When the (010) surface of Pd6Cu5Ge (Cmmm) (18.9 Å film) is calculated with BEEF-vdW, the work function is 5.04 eV.
When the (110) surface of VNiGa2 (P4/mmm) (5.7 Å film) is calculated with PBEsol (remark: doubtful), the work function is 4.56 eV.
We ran r²SCAN on the YPd4Sb2(001) surface (P4_2/mnm) (6.5 Å slab) and found that its work function is 4.28 eV.
When the (0001) surface of Ti2Mo5 (R-3m) (6.4 Å film) is calculated with HSE06, the work function is 3.77 eV.
When the TiMnRh2(110) surface (P4/mmm) (4.3 Å slab) is calculated with HSE06, the work function is 4.42 eV.
We ran PBEsol on the Pd6CuGa5(001) surface (P2/m) (18.4 Å slab) and found that its work function is 4.77 eV.
We ran PBEsol on the Pd3Se4(001) surface (C2/m) (11.1 Å slab) and found that its work function is 5.29 eV.
When the Si5C3(11-20) surface (P3m1) (7.9 Å slab) is calculated with LDA, the work function is 5.00 eV.